DFT results

At the r2SCAN meta-GGA level, MoCuO₃F₂ (P2₁/m) (at 300 kelvin) shows a frequency below which heat is carried (50%) of 89 cm-1 and a frequency below which heat is carried (90%) of 604 cm-1.

At the r2SCAN meta-GGA level, Cs₂NaCoC₆N₆ (P2₁/c) shows a strongest infrared line of 2181 cm-1, a strongest infrared line's intensity of 317 km/mol, a total infrared intensity of 1777 km/mol and a highest polar longitudinal frequency of 2186 cm-1.

According to r²SCAN with spin–orbit coupling, pyrochlore AgSbO₃ (remark: The undoped crystal's own electrons and holes change the coefficient by 10 μV/K or more up to 10¹⁸ per cm³ at 600 K and up to 10¹⁹ at 900 K, and the second set's often at heavier doping and lower temperature too. Those values, of which some even have their sign reversed, hang on the gap, and on giving electrons and holes the same relaxation time. r2SCAN usually makes a gap too narrow. HSE06 gives these bands a gap of 2.00 eV; The holes are so heavy that they may hop rather than move in bands, which the calculation assumes) has a undoped Seebeck coefficient (600 K) of -623 μV/K and a undoped Seebeck coefficient (900 K) of -410 μV/K.

According to r2SCAN meta-GGA, GaZrSbO6 (P42nm) (at 300 K) has a lattice thermal conductivity within one 100 nm grain (a) of 6.9 W/(m K), a lattice thermal conductivity within one 100 nm grain (b) of 6.9 W/(m K) and a lattice thermal conductivity within one 100 nm grain (c) of 6.6 W/(m K).

According to r2SCAN meta-GGA, WMg₃N₄ (Pmn2₁) has a rms displacement along one axis at 0 K (Mg) of 0.050 Å, a rms displacement along one axis at 0 K (W) of 0.026 Å and a rms displacement along one axis at 0 K (N) of 0.052 Å.

At the r2SCAN meta-GGA level, Zn4SeS3 (P-43m) (at 600 K) shows a cubic forces at classical thermal displacements percent of harmonic of 29, a four phonon percent of heat carrying phonons scattering of 25 and a tunnelling percent of conductivity of 2.

At the PBEsol with spin–orbit coupling level, IrNiTi (P6₃/mmc) shows a phonon energy below which half of the resistivity at 77 K lies of 17 meV.

According to r2SCAN meta-GGA, WCuBa₂O₆ (I4/mmm) (at 300 kelvin) has a lattice thermal conductivity of 5.1 W/(m K), an isotopically pure lattice thermal conductivity of 5.1 W/(m K), a lattice thermal conductivity in 100 nm grains of 3.9 W/(m K), a lattice thermal diffusivity of 2.0 mm²/s, an isochoric heat capacity of 2.51 MJ/(m³ K) and a heat capacity weighted anharmonic linewidth percent of frequency of 2.1.

At the r²SCAN+U level, MoGaO₄ (I4₁md) (remark: without LO-TO splitting) shows a top optical phonon of 842 cm⁻¹.

At the r²SCAN with spin–orbit coupling level, n-type carriers in MgCa₂AsP (Cmc2₁) shows a Seebeck coefficient at 300 K (doping 1e+18 per cm³) of -420 μV/K, a Seebeck coefficient at 300 K (doping 1e+19 per cm³) of -228 μV/K, a Seebeck coefficient at 300 K (doping 1e+20 per cm³) of -77 μV/K and a Seebeck coefficient at 300 K (doping 1e+21 per cm³) of -40 μV/K.

At the r²SCAN+U level, hexagonal perovskite NiBaO₃ shows a strongest infrared line of 488 cm-1, a strongest infrared line's intensity of 1507 km/mol, a total infrared intensity of 2708 km/mol and a highest polar longitudinal frequency of 668 cm-1.

At the r2SCAN meta-GGA level, Cu2ZnSiSeS3 (Cm) (at 300 K) shows a lattice thermal conductivity of 6.8 W/(m K), an isotopically pure lattice thermal conductivity of 6.9 W/(m K), a lattice thermal conductivity in 100 nm grains of 2.6 W/(m K), a lattice thermal diffusivity of 3.4 mm²/s, an isochoric heat capacity of 1.98 MJ/(m³ K) and a heat capacity weighted anharmonic linewidth percent of frequency of 2.5.

According to r²SCAN with spin–orbit coupling, free holes in Mg₂SrAs₂ (P-3m1) has a Seebeck coefficient at 600 K (doping 1e+18 per cm³) of 593 μV/K, a Seebeck coefficient at 600 K (doping 1e+19 per cm³) of 396 μV/K, a Seebeck coefficient at 600 K (doping 1e+20 per cm³) of 211 μV/K and a Seebeck coefficient at 600 K (doping 1e+21 per cm³) of 86 μV/K.

According to r²SCAN+U, FeMg₂TeO₆ (P1) has a mean on site force constant (Mg) of 169 N/m, a mean on site force constant (Fe) of 156 N/m, a mean on site force constant (Te) of 750 N/m and a mean on site force constant (O) of 226 N/m.

At the HSE06 with spin–orbit coupling level, holes in AgCuCdSiTe4 (I-4) shows a Seebeck coefficient at 300 K (doping 1e+18 per cm³) of 445 μV/K, a Seebeck coefficient at 300 K (doping 1e+19 per cm³) of 253 μV/K, a Seebeck coefficient at 300 K (doping 1e+20 per cm³) of 93 μV/K and a Seebeck coefficient at 300 K (doping 1e+21 per cm³) of 33 μV/K.

According to r²SCAN with spin–orbit coupling, free holes in In₃AgAs₂S₂ (P-4m2) (remark: The undoped crystal's own electrons and holes change the coefficient by 10 μV/K or more up to 10¹⁸ per cm³ at 300 K, up to 10¹⁹ at 600 K and up to 10²⁰ at 900 K, and the second set's often at heavier doping and lower temperature too. Those values, of which some even have their sign reversed, hang on the gap, and on giving electrons and holes the same relaxation time. r2SCAN usually makes a gap too narrow. HSE06 gives these bands a gap of 0.66 eV) has a Seebeck coefficient at 600 K (doping 1e+18 per cm³) of -107 μV/K, a Seebeck coefficient at 600 K (doping 1e+19 per cm³) of 290 μV/K, a Seebeck coefficient at 600 K (doping 1e+20 per cm³) of 248 μV/K and a Seebeck coefficient at 600 K (doping 1e+21 per cm³) of 101 μV/K.